DFT results

According to r2SCAN meta-GGA, tetragonal Al₂Pd₉Mg (P4/mmm, tetragonal) has a first-neighbor distance r(Pd–Al) of 2.70 Å, a Pd–Pd nearest-neighbor distance of 2.72 Å and a first-neighbor distance r(Mg–Pd) of 2.76 Å.
At the r2SCAN meta-GGA level, monoclinic BiBS₃O₁₂ (C2/c, monoclinic) shows a formation enthalpy of -1.55 eV per atom.
According to r2SCAN meta-GGA, orthorhombic Pt₅Y₃Si (Imma, orthorhombic) has a hyperbolic spectral bandwidth Δ(ħω) of 0.00 eV and an average imaginary part of the interband relative permittivity (800–2500 nm) of 40.
At the r2SCAN meta-GGA level, Ca2MgPt2Al3 (Cm) shows a single-crystal elastic constant C46 of 3.7 GPa.